First-principles data

| compound | space group | theory | result |
|---|---|---|---|
| GdPt4In | No. 216 | r²SCAN | formation energy from the elements -0.87 eV atom⁻¹ |
| Ta3Ni2C3 | No. 139 | r²SCAN | formation energy from the elements -0.47 eV atom⁻¹ |
| Mg4ZnSnSb2 | R3m | vdW-DF-cx | magnetization M 0.00 μB/atom |
| cubic Laves phase LaOs2 | - | GGA-PBE | volumetric mass density 14.80 g/cm^3; formation energy ΔEcp relative to the most competing phases 62 meV per atom; E_coh per atom 7.03 eV atom⁻¹; electronic DOS g(EF) 1.22 per eV per atom |